Crystal  Space group  System  Theory  Remark  Result
SiC  F-43m  boron–vacancy pair moving on the carbon sublattice, 3C, q=+1  r2SCAN  -  E_m (3D) 5.63 eV; highest saddle-point energy for solute jumps 4.07 eV
SnO2  -  N migration by the vacancy mechanism, rutile, on O's site, paired with a vacancy of O, charge +1  r2SCAN  this method missed its lab check  activation energy for migration along [0 0 1] 1.96 eV